Calculated properties

formula & symmetry & system & method & remark & result \\
\hline
an extra Ga atom in amorphous Ga2O3 & - & charge +3, mean over cells' lowest sites & r2SCAN & this method missed its lab check; a learned potential made the glass & distance between Ga and the closest atom 1.84 angstrom \\
SiC & P6$_3$mc & Ga replacing Si at the C-core Frank partial of vacancy type, 4H polytype, Burgers vector 1/4[0001], line along ⟨11-20⟩, fault plane (0001), lowest core structure found, one defect per 12.3 Å of line & r2SCAN & - & nearest-neighbor distance of Ga in bulk, q = -1 2.00 angstrom; Löwdin charge of Ga in the bulk, charge state -1 0.53 e \\